In2CaSiGe (space group C2/m); PET-MAD-S 1.6 (machine-learned potential); atomic volume 25 Å^3/atom
YLuLi2Se4 (space group P2/m), in the Li2LaYSe4 lattice; HSE06; computed lowest direct bandgap 2.663 eV
Al3BP4 (space group Pmm2); LDA; atomic volume 18 Å^3/atom
AlTi4AsN2 (space group P-6m2); PET-MAD-S 1.6 (machine-learned potential); atomic volume 13 Å^3/atom
Cd4BeS2Se3 (space group Imm2); r2SCAN; static dielectric constant ε0 10
TlPtHfLi (space group F-43m); PBEsol; atomic volume 17 Å^3/atom
FrK3Cl4 (space group Cmmm); HSE06; formation enthalpy -2.0 eV atom⁻¹
silicon carbide (space group P42/mnm), biaxially strained by +1.6% in the (001) plane, cell otherwise fixed; WC; computed lowest direct bandgap 2.976 eV [lab value: unstrained SiC (3C, F-43m): smallest direct gap = 6.0 eV (298 K)]
RhCuMnHf (space group F-43m); r2SCAN; minimum optical phonon frequency ω_min at the Γ point (imaginary modes negative) 123.6 cm^-1
PbAl4Co5 (space group P4/mmm); PBEsol+SOC; computed band-gap energy 0.0 eV
ordered Mg0.8Zn0.2Se (space group R3m); HSE06; single-crystal elastic constant C13 32.73 GPa; single-crystal elastic constant C33 89.04 GPa; single-crystal elastic constant C44 15.96 GPa; Voigt-Reuss-Hill Poisson ratio ν_VRH 0.335; longitudinal wave speed cL in a polycrystal 4.603 km s⁻¹; vt (polycrystal) 2.295 km s⁻¹
ordered TaW0.5Mo1.5 (space group P4/mmm); PBEsol; DOS within ~0.2 eV of EF 0.473 states/eV per atom; GH 114.5 GPa; polycrystalline Young's modulus (Hill) 300.2 GPa; single-crystal elastic constant C11 456.3 GPa; single-crystal elastic constant C12 164.6 GPa; single-crystal elastic constant C13 170.0 GPa
AlLaLi2O4 (space group I-42m); WC; computed lowest direct bandgap 4.795 eV
GaAlSc (space group Cmcm), in the ScAlSi lattice; r2SCAN; electrical resistivity at 300 K 21 μΩ·cm
Ta2Se3 (space group P21/m); LDA; DOS within ~0.2 eV of EF 0.373 states/eV per atom
AuScBa2O6 (space group Fm-3m); r2SCAN (remark: doubtful); conduction-band effective mass 0.54 mₑ
CdAg2GeSeTe3 (space group Cm), -1% strain applied along the [100] axis; MACE-MPA-0 (machine-learned potential) (remark: without LO-TO splitting); ω_max(Γ) 202 cm^-1
NiCu3 (space group I4/mmm), in the Cu3Al lattice; LDA; total magnetic moment per atom 0.0 μ_B/atom
Cd3PbSe2Te2 (space group Amm2); HSE06 (remark: doubtful: it includes the strain energy of another functional's geometry); formation enthalpy -0.6 eV atom⁻¹
Ag3Ti5 (space group P-4m2); PET-OMat-S (machine-learned potential); atomic volume 17 Å^3/atom
Zn2Pt3Ta (space group P4/mmm), in the VPt3Zn2 lattice; PBEsol (remark: without LO-TO splitting); ω_max(Γ) 240 cm^-1
Rb2PtSe2 (space group Immm), +3.6% biaxial strain in the (100) plane; PET-OMat-S (machine-learned potential); atomic volume 33 Å^3/atom
AlIn5P6 (space group R3); PBE0; atomic volume 25 Å^3/atom
Pt5AgTa2 (space group P4/mmm); BEEF-vdW; formation enthalpy -0.5 eV atom⁻¹
AlCu4 (space group C2/m); r2SCAN; atomic volume 12 Å^3/atom
PdPtSi4 (space group P4/mmm), external pressure of 5 GPa; r2SCAN; computed band-gap energy 0.0 eV
cubic perovskite HfSnO3; PBEsol; relative permittivity εr (electronic contribution, averaged over directions) 7.663; long-wavelength index of refraction (isotropic average) 2.768; signed birefringence (nε − nω) 0.000
wurtzite beryllium telluride, (11-20)-plane biaxial strain: +0.75%; PBEsol; minimum optical phonon frequency ω_min at the Γ point (imaginary modes negative) 65.62 cm^-1; lattice thermal conductivity (κxx + κyy + κzz)/3 at 300 K 65.25 W/m·K; lattice thermal conductivity perpendicular to the c axis at 300 K 66.46 W/m·K; κL along the c axis at 300 K 62.82 W/m·K; average κL at 300 K (isotopically pure) 127.7 W/m·K
Zr3S2Se4 (space group P-3m1); DD-r2SCANH; computed band-gap energy 1.1 eV
Ca2Rh2Mg (space group Immm); PBEsol; formation enthalpy -0.4 eV atom⁻¹
AgCNS (space group C2/c); r2SCAN (remark: doubtful: it relaxed to a cell whose proportions differ from the given one's by over 8%); static dielectric constant ε0 11
indium phosphate (space group I-4); SevenNet-0 (machine-learned potential); single-crystal elastic constant C44 12.15 GPa; Voigt-Reuss-Hill Poisson ratio ν_VRH 0.241; longitudinal wave speed cL in a polycrystal 3.305 km s⁻¹; vt (polycrystal) 1.931 km s⁻¹; Debye temperature from elastic wave velocities 239.3 K